{"formula": "gas-phase reaction PtF6 + HCOOH → Pt(HCOO)F5 + HF", "xc": "ωB97M-V//ωB97X-D3(BJ)", "remark": "this method missed its lab check on activation energies; strong spin-orbit coupling is left out", "activation enthalpy at 298 K (from separated reactants, triplet path) [kJ/mol]": -20.2}
{"formula": "gas-phase reaction TiBr4 + CH3CH2OH → Ti(CH3CH2O)Br3 + HBr", "xc": "PBE0-D3(BJ)//ωB97X-D3(BJ)", "remark": "the same calculation in ωB97M-V missed its lab check on activation energies", "activation enthalpy at 298 K (from separated reactants, singlet path) [kJ/mol]": 9.3}
{"formula": "gas-phase reaction SiH2Cl2 + HBr → SiHBrCl2 + H2", "xc": "PBE0-D3(BJ)//ωB97X-D3(BJ)", "remark": "the same calculation in ωB97M-V missed its lab check on activation energies", "activation enthalpy at 298 K (from separated reactants, singlet path) [kJ/mol]": 130.5}
{"formula": "gas-phase reaction SiBr2Cl2 + HCl → SiBrCl3 + HBr", "xc": "CCSD(T)//ωB97X-D3(BJ)", "remark": "the same calculation in ωB97M-V missed its lab check on activation energies; its basis overbinds saddles with such heavy atoms, so the barrier is probably too low", "activation enthalpy at 298 K (from separated reactants, singlet path) [kJ/mol]": 171.9}
{"formula": "the gas-phase protolysis WOF4 + H2O2 → WO(OOH)F3 + HF", "xc": "PW6B95-D3(BJ)//ωB97X-D3(BJ)", "remark": "the same calculation in ωB97M-V missed its lab check on activation energies", "activation enthalpy at 298 K (from separated reactants, singlet path) [kJ/mol]": 31.4}
{"formula": "gas-phase reaction AlHCl2 + H2 → AlH2Cl + HCl", "xc": "r2SCAN-D4//ωB97X-D3(BJ)", "remark": "the same calculation in ωB97M-V missed its lab check on activation energies; the saddle lies below the separated products", "activation enthalpy at 298 K (from separated reactants, singlet path) [kJ/mol]": 125.9}
{"formula": "gas-phase reaction SiBr4 + (CH3)2NNH2 → SiBr3NHN(CH3)2 + HBr", "xc": "PW6B95-D3(BJ)//ωB97X-D3(BJ)", "remark": "the same calculation in ωB97M-V missed its lab check on activation energies; part of the path wasn't followed, so the barrier may be higher", "activation enthalpy at 298 K (from separated reactants, singlet path) [kJ/mol]": 50.6}
{"formula": "gas-phase reaction NbCl4I + HI → NbCl3I2 + HCl", "xc": "PBE0-D3(BJ)//ωB97X-D3(BJ)", "remark": "the same calculation in ωB97M-V missed its lab check on activation energies", "activation enthalpy at 298 K (from separated reactants, singlet path) [kJ/mol]": 13.0}
{"formula": "protonolysis channel of the gas-phase GaF3 + CH3C(O)OH reaction leading to Ga(CH3C(O)O)F2 + HF", "xc": "ωB97M-V//ωB97X-D3(BJ)", "remark": "this method missed its lab check on activation energies; the saddle lies below the separated products", "activation enthalpy at 298 K (from separated reactants, singlet path) [kJ/mol]": -72.4}
{"formula": "gas-phase reaction Ir(OH)2F4 + H2O → Ir(OH)3F3 + HF", "xc": "PBE0-D3(BJ)//ωB97X-D3(BJ)", "remark": "the same calculation in ωB97M-V missed its lab check on activation energies; strong spin-orbit coupling is left out", "activation enthalpy at 298 K (from separated reactants, quartet path) [kJ/mol]": 156.2}
{"formula": "gas-phase reaction Si(CH3)(OCH3)3 + CH3OH → Si(OCH3)4 + CH4", "xc": "ωB97M-V//ωB97X-D3(BJ)", "remark": "this method missed its lab check on activation energies", "activation enthalpy at 298 K (from separated reactants, singlet path) [kJ/mol]": 157.6}
{"formula": "Ti(CH3)Cl3 + SiH(CH3)3 → TiH(CH3)Cl2 + SiCl(CH3)3 (gas-phase ligand exchange)", "xc": "ωB97M-V//ωB97X-D3(BJ)", "remark": "not checked against measurements", "activation enthalpy at 298 K (from separated reactants, singlet path) [kJ/mol]": 96.9}
{"formula": "gas-phase protolysis of SiH(CH3)2(N(CH3)2) with H2 to SiH2(CH3)(N(CH3)2) + CH4", "xc": "PW6B95-D3(BJ)//ωB97X-D3(BJ)", "remark": "the same calculation in ωB97M-V missed its lab check on activation energies", "activation enthalpy at 298 K (from separated reactants, singlet path) [kJ/mol]": 262.5}
{"formula": "gas-phase reaction WOCl4 + CH3SH → WO(CH3S)Cl3 + HCl", "xc": "PW6B95-D3(BJ)//ωB97X-D3(BJ)", "remark": "the same calculation in ωB97M-V missed its lab check on activation energies", "activation enthalpy at 298 K (from separated reactants, singlet path) [kJ/mol]": 11.9}
{"formula": "the gas-phase protolysis SiH(N(CH3)2)3 + HCOOH → SiH(N(CH3)2)2(OCHO) + HN(CH3)2", "xc": "ωB97M-V//ωB97X-D3(BJ)", "remark": "this method missed its lab check on activation energies", "activation enthalpy at 298 K (from separated reactants, singlet path) [kJ/mol]": -26.9}
{"formula": "the gas-phase abstraction Si(CH3)4 + CH3 → Si(CH2)(CH3)3 + CH4", "xc": "CCSD(T)//ωB97X-D3(BJ)", "remark": "the same calculation in ωB97M-V missed its lab check on activation energies", "activation enthalpy at 298 K (from separated reactants, doublet path) [kJ/mol]": 52.7}